The reaction O-[C3H9Si]* + HfCl4 → O-HfCl3* + [C3H9Si]Cl at a full inhibitor layer of (dimethylamino)trimethylsilane (bound by SiMe3(NMe2) + H* → SiC3H9* + C2H7N; 3.0 per nm²) on hydroxylated m-ZrO₂(1̄11) with 4.5 bridging OH/nm² (A = 1.33 nm² per cell) was studied in r2SCAN+rVV10, where its net Bader charge of the reacting O atom at the TS equals -1.38 e, its net Bader charge of the reacting Si atom at the TS equals 2.94 e, its net Bader charge of the reacting Hf atom at the TS equals 2.53 e and its net Bader charge of the reacting Cl atom at the TS equals -0.71 e.
The reaction Ru(tmm)(CO)3 → Ru(tmm)(CO)2* + CO (Ru(tmm)(CO)3 = tricarbonyl(trimethylenemethane)ruthenium) at a full inhibitor layer of trimethoxy(propyl)silane (bound by Si(nPr)(OMe)3 + H* → SiC5H13O2* + CH4O; 2.0 per nm²) on amorphous WO₃ with 4.1 OH/nm² (model of the native oxide on W) (A = 1.46 nm² per cell) was studied in r2SCAN+rVV10 (remark: an unconfirmed saddle; one patch of a glass that a learned potential made), where its net Bader charge of the reacting O atom at the TS equals -0.94 e, its net Bader charge of the reacting Ru atom at the TS equals 0.87 e and its net Bader charge of the reacting C atom at the TS equals 1.13 e.
Within r2SCAN+rVV10, the reaction O-H* + Hf(MeCp)2Me2 → O-Hf(MeCp)2Me* + CH4 (Hf(MeCp)2Me2 = dimethylbis(methylcyclopentadienyl)hafnium) at a full inhibitor layer of acetic acid (bound by AcOH + OH* → C2H3O2* + H2O; 3.4 per nm²), less one molecule per cell, on amorphous SiO₂ with 4.1 OH/nm² (A = 1.45 nm² per cell) (remark: an unconfirmed saddle; one patch of a glass that a learned potential made; the slab has a lower form) is found to have a net Bader charge of the reacting O atom at the TS of -1.51 e, a net Bader charge of the reacting H atom at the TS of 0.57 e, a net Bader charge of the reacting Hf atom at the TS of 2.19 e and a net Bader charge of the reacting C atom at the TS of -0.47 e.
The reaction O-H* + Hf(NMe2)4 → O-Hf(NMe2)3* + HNMe2 (Hf(NMe2)4 = tetrakis(dimethylamido)hafnium) on hydroxylated (0001) face of hexagonal wurtzite ZnO with OH in bridging positions at 5.6 groups per nm² (A = 1.08 nm² per cell) was studied in r2SCAN+rVV10 (remark: crowded by its periodic images; the polar slab has an unscreened field), where its net Bader charge of the reacting O atom at the TS equals -1.28 e, its net Bader charge of the reacting H atom at the TS equals 0.58 e, its net Bader charge of the reacting Hf atom at the TS equals 2.56 e and its net Bader charge of the reacting N atom at the TS equals -1.16 e.